Relaxed structures from a DFT study of an ordered monolayer of the thiol C8H18S (R-SH → RS* + H*, R = octyl, H* on a surface anion) on bare rutile GeO2(110)

They can include metastable forms, forms that only their symmetry keeps from distorting, and reference structures, such as a clean host or a free molecule. Many lattices were held, and may come from another functional. Learned potentials proposed many of the starting structures, and made any amorphous part.

A slab (8 C, 16 Ge, 18 H, 32 O and 1 S atoms), relaxed in rev-vdW-DF2 with the first 24 atoms held:
75
Lattice="-5.9684 3.3609 0 -4.6508 -3.3609 0 0 0 42" pbc="T T F"
O -6.474 -0.84 1
O -4.149 0.84 1
Ge -5.311 0 2.066
Ge -2.986 1.681 2.066
O -4.167 -1.585 2.162
O -8.781 -0.097 2.163
O -1.841 0.096 2.162
O -6.456 1.584 2.163
Ge -2.327 -1.681 2.459
Ge -0.002 0 2.459
O -6.474 -0.841 3.44
O -4.149 0.84 3.44
O -2.328 -1.681 4.256
O -0.002 0 4.256
Ge -6.475 -0.841 5.282
Ge -4.149 0.84 5.282
O -4.598 -0.989 5.391
O -8.351 -0.693 5.39
O -2.272 0.692 5.391
O -6.026 0.988 5.39
Ge -3.49 -2.521 5.512
Ge -1.165 -0.841 5.512
O -2.328 -1.681 6.677
O -0.002 -0.001 6.677
O -6.484 -0.828 7.297
O -4.151 0.841 7.277
Ge -5.29 0.02 8.499
Ge -3.015 1.666 8.5
Ge -2.335 -1.671 8.631
O -4.206 -1.544 8.572
O -8.76 -0.135 8.594
O -1.869 0.145 8.571
O -6.427 1.549 8.593
Ge -0.005 0.002 8.66
O -6.474 -0.843 9.702
O -4.144 0.833 9.793
O -2.351 -1.646 10.51
O -4.668 -3.345 10.592
Ge -6.491 -0.816 11.477
Ge -3.471 -2.478 11.827
O -4.678 -0.987 11.831
Ge -1.21 -0.849 11.826
O -8.312 -0.677 11.772
O -6.051 0.953 11.796
O -2.25 0.77 11.851
Ge -4.144 0.839 11.97
O -2.365 -1.63 12.993
O -5.962 3.351 13.071
H -5.466 2.666 13.654
H -6.833 -1.414 14.114
S -4.423 0.994 14.255
C -2.821 1.587 14.937
H -1.954 -0.381 15.101
H -4.766 -2.044 15.395
H -7.709 -0.896 15.56
C -2.094 0.511 15.737
C -5.397 -2.342 16.254
H -5.812 2.427 16.51
H -2.732 0.196 16.584
H -8.645 0.795 16.743
H -5.549 -1.421 16.849
C -5.969 3.35 17.103
C -9.273 0.507 17.61
H -3.739 1.914 17.929
H -0.629 -0.309 17.964
H -6.544 0.268 18.032
H -3.466 -1.92 18.185
C -8.514 -0.494 18.482
C -7.142 0.014 18.928
H -6.244 -1.946 19.263
H -9.123 -0.742 19.373
H -7.269 0.963 19.482
C -6.378 -0.988 19.792
H -5.378 -0.612 20.063
H -6.921 -1.2 20.727

A slab (8 C, 16 Ge, 18 H, 32 O and 1 S atoms), relaxed in rev-vdW-DF2 with the first 24 atoms held:
75
Lattice="4.6508 3.3609 0 -3.643 5.0413 0 0 0 42" pbc="T T F"
O 0.502 4.201 1
O 2.828 5.882 1
Ge -0.661 3.361 2.066
Ge 1.665 5.041 2.066
O 0.484 1.776 2.162
O 2.809 3.457 2.162
O -1.805 4.944 2.163
O 0.52 6.625 2.163
Ge 2.324 1.68 2.459
Ge 4.649 3.361 2.459
O 0.502 4.2 3.44
O 2.827 5.881 3.44
O 2.323 1.68 4.256
O 4.649 3.361 4.256
Ge 0.501 4.2 5.282
Ge 2.827 5.881 5.282
O 0.053 2.372 5.391
O 2.378 4.053 5.391
O -1.375 4.349 5.39
O 0.95 6.029 5.39
Ge 1.161 0.84 5.512
Ge 3.486 2.52 5.512
O 2.323 1.68 6.677
O 4.649 3.36 6.677
O 0.496 4.207 7.298
O 2.821 5.89 7.273
Ge -0.689 3.345 8.498
Ge 1.687 5.062 8.495
Ge 2.318 1.687 8.619
O 0.445 1.816 8.57
O 2.783 3.505 8.566
O -1.783 4.904 8.597
O 0.55 6.59 8.595
Ge 4.644 3.365 8.672
O 0.513 4.188 9.701
O 2.828 5.875 9.787
O 2.297 1.717 10.498
O 4.623 3.388 10.599
Ge 0.498 4.21 11.478
O -1.331 4.366 11.731
Ge 1.193 0.881 11.819
O 0.052 2.429 11.823
Ge 3.427 2.504 11.829
O 2.32 4.071 11.827
O 0.922 5.992 11.767
Ge -1.832 2.541 11.923
O -1.324 6.712 13.004
O 4.641 3.37 13.055
H 1.49 7.727 13.647
H 0.183 3.618 13.993
S 2.577 6.083 14.222
C -0.471 3.377 14.847
H 0.322 1.412 15.237
H 2.24 2.979 15.223
H -0.688 4.327 15.362
C 0.241 2.382 15.757
C 1.637 2.873 16.144
H 0.711 7.388 16.43
H 1.573 3.884 16.591
H -0.372 2.206 16.66
H -1.315 5.943 16.702
C 2.348 1.93 17.114
C 0.152 7.378 17.387
H -1.799 3.654 17.706
H 3.816 3.378 17.76
H 0.888 5.434 17.998
H 1.787 1.884 18.068
C 0.876 6.473 18.384
C -2.342 3.567 18.666
H -2.365 4.587 19.091
H 3.13 4.975 19.192
H 0.307 6.437 19.334
C -1.579 2.635 19.605
H -0.548 2.987 19.776
H 2.575 5.926 20.586

A slab (8 C, 16 Ge, 18 H, 32 O and 1 S atoms), relaxed in rev-vdW-DF2 with the first 24 atoms held:
75
Lattice="-5.9684 3.3609 0 -4.6508 -3.3609 0 0 0 42" pbc="T T F"
O -6.474 -0.84 1
O -4.149 0.84 1
Ge -5.311 0 2.066
Ge -2.986 1.681 2.066
O -4.167 -1.585 2.162
O -8.781 -0.097 2.163
O -1.841 0.096 2.162
O -6.456 1.584 2.163
Ge -2.327 -1.681 2.459
Ge -0.002 0 2.459
O -6.474 -0.841 3.44
O -4.149 0.84 3.44
O -2.328 -1.681 4.256
O -0.002 0 4.256
Ge -6.475 -0.841 5.282
Ge -4.149 0.84 5.282
O -4.598 -0.989 5.391
O -8.351 -0.693 5.39
O -2.272 0.692 5.391
O -6.026 0.988 5.39
Ge -3.49 -2.521 5.512
Ge -1.165 -0.841 5.512
O -2.328 -1.681 6.677
O -0.002 -0.001 6.677
O -6.473 -0.843 7.278
O -4.156 0.849 7.299
Ge -7.614 -1.661 8.499
Ge -5.338 -0.017 8.502
Ge -4.658 -3.355 8.63
O -4.192 -1.537 8.579
O -8.751 -0.131 8.589
O -1.879 0.134 8.579
O -6.432 1.542 8.589
Ge -2.327 -1.681 8.659
O -4.15 0.845 9.704
O -6.472 -0.848 9.794
O -4.669 -3.34 10.51
O -2.329 -1.675 10.597
Ge -4.167 0.861 11.477
Ge -3.534 -2.529 11.829
O -4.566 -0.917 11.808
Ge -1.14 -0.806 11.824
O -8.377 -0.732 11.809
O -2.355 0.687 11.849
O -5.982 0.996 11.801
Ge -6.467 -0.858 11.979
O -4.703 -3.297 12.99
O -8.283 1.666 13.084
H -7.773 0.996 13.66
S -6.423 -0.541 14.25
H -2.969 0.703 14.34
H -4.766 2.464 14.66
C -2.84 1.544 15.039
C -4.171 2.117 15.524
H -4.407 -2.319 15.882
H -2.238 1.161 15.881
H -4.748 1.291 15.981
H -7.935 0.632 16.151
C -8.668 -0.106 16.534
C -4.007 -2.733 16.828
H -5.548 -0.445 17.249
H -6.082 3.27 17.199
H -3.071 -0.892 17.462
H -8.236 -0.498 17.475
C -3.825 -1.609 17.848
C -5.109 -0.851 18.181
H -5.858 -1.556 18.592
H -6.623 1.482 18.589
H -3.397 -2.025 18.781
H -4.137 0.989 18.757
C -4.89 0.293 19.173
C -6.171 1.058 19.5
H -6.922 0.395 19.962
H -4.449 -0.113 20.102
H -5.984 1.888 20.199
